Task: estimate the ωB97M-V//r2SCAN+rVV10 result for the etch step (*O)2SiF(OH) + HF(g) + H2O(g) → (*O)SiF2(OH) + *OH + H2O(g) (HF breaking the Si-O back bond, with H2O as the proton's relay) on OH-covered amorphous SiO2 (4.1 nm⁻²) (initial bond lengths at one Si site: Si–F 1.59 Å, Si–O 1.59, 1.61, 1.63 Å, cell area 1.45 nm²) (remark: r2SCAN+rVV10 missed its lab check on barriers; one patch of a glass that a learned potential made; one site of one small amorphous model; the reference surface relaxed to a lower form; the surface is metastable, as it has a lower form).
Answer: activation barrier (from the adsorbed state) 0.39 eV

Task: estimate the rev-vdW-DF2//r2SCAN+rVV10 result for the etch step (*N)2(*NH)ZrF + HF(g) → (*N)2ZrF2···*NH2 (HF adding across the Zr-N back bond (to *NH); Zr in place of the reacting Si atom; the site also has a dative bond to *NH) on (0001)-oriented β-Si3N4 covered by NH2 and NH species at respective areal densities of 6.0 and 6.0 per nm² (1.50 nm² supercell) (remark: r2SCAN+rVV10 missed its lab check on barriers).
Answer: activation barrier (from the adsorbed state) 0.68 eV, transition-state energy (relative to the separated reactants) -0.06 eV, reverse barrier 1.51 eV and overall barrier (largest rise from any state to a later one) 0.68 eV

Task: estimate the RPBE//r2SCAN+rVV10 result for the etch step COF2(g) → COF (on 1 Ge) + F (on 1 Ge) (COF2 breaking its C-F bond) on bare p(2×2)-reconstructed Ge(100) surface (buckled dimers) (1.28 nm² supercell) (remark: not checked against measurements; the path starts from an adduct; the saddle covers only a later part of the step).
Answer: activation barrier (from the adsorbed state) 0.27 eV, transition-state energy (relative to the separated reactants) 0.47 eV and overall barrier (largest rise from any state to a later one) 0.47 eV

Q: What does HSE06-D3(BJ)//r2SCAN+rVV10 with a ωB97M-V cluster correction give for the reaction Si(SiH3)4(g) → Si(SiH3)3* + SiH3* (dissociative adsorption) at the two atoms of one dimer (bare Si and bare Si) on otherwise passivated Si(001)-(2×1):H surface (2.36 nm² surface cell) (remark: r2SCAN+rVV10 missed its lab check on barriers)?
A: The activation barrier (from the adsorbed state) is 0.85 eV, the transition-state energy (relative to the separated reactants) is 0.06 eV, the reverse barrier is 3.17 eV and the overall barrier (largest rise from any state to a later one) is 0.85 eV.